Computed values

Formula, Case, Theory, Remark, Result
amorphous InGaZnO4 (cooled at 270 K/ps), "O vacancy (charge +1; the missing O was bonded to 2 In and 1 Ga; nearest metals Ga at 1.8 Å, In at 2.0 Å, In at 2.5 Å, Ga at 3.5 Å and In at 3.5 Å)", HSE06 on r²SCAN geometries, not checked against measurements; a learned potential made the glass; this form is never the stable one in HSE06, "standard deviation σ of the entire In, Ga and H hyperfine pattern in ESR 98.1 mT; square root of the second central moment of the full EPR spectrum due to In, Ga and H hyperfine interactions without the nucleus contributing most 44.1 mT; PR_spin (fraction of cell, ≈170 atoms) 0.031"
amorphous oxide of Ga and Zn in the atomic ratio 1:2, "interstitial H (charge 0; as H on metal; nearest metals Zn at 1.8 Å, Zn at 1.8 Å, Zn at 2.0 Å, Zn at 2.6 Å and Ga at 2.8 Å)", r²SCAN, not checked against measurements; a learned potential made the glass; the structure isn't a minimum in HSE06; this form is never the stable one in HSE06, "standard deviation σ of the entire In, Ga and H hyperfine pattern in ESR 10.3 mT; square root of the second central moment of the full EPR spectrum due to In, Ga and H hyperfine interactions without the nucleus contributing most 1.0 mT; PR_spin (fraction of cell, ≈160 atoms) 0.070"
a-In–Ga–Zn–O with cation ratio In:Ga:Zn = 1:3:6, "O vacancy (charge +1; the missing O was bonded to 1 In, 1 Ga and 1 Zn; nearest metals Ga at 2.1 Å, In at 2.1 Å, Zn at 2.5 Å, Zn at 3.2 Å and Ga at 3.4 Å)", HSE06 on r²SCAN geometries, not checked against measurements; a learned potential made the glass; this form is never the stable one in HSE06, "standard deviation σ of the entire In, Ga and H hyperfine pattern in ESR 117.4 mT; square root of the second central moment of the full EPR spectrum due to In, Ga and H hyperfine interactions without the nucleus contributing most 57.9 mT; PR_spin (fraction of cell, ≈150 atoms) 0.031"
a-In–Ga–Zn–O with cation ratio In:Ga:Zn = 1:3:2, "interstitial H (charge 0; as H on metal; nearest metals Zn at 1.6 Å, In at 2.2 Å, Ga at 2.5 Å, Ga at 3.1 Å and Ga at 3.2 Å)", HSE06 on r²SCAN geometries, not checked against measurements; a learned potential made the glass; the structure isn't a minimum in HSE06; this form is never the stable one in HSE06, "standard deviation σ of the entire In, Ga and H hyperfine pattern in ESR 11.6 mT; square root of the second central moment of the full EPR spectrum due to In, Ga and H hyperfine interactions without the nucleus contributing most 6.9 mT; PR_spin (fraction of cell, ≈170 atoms) 0.052"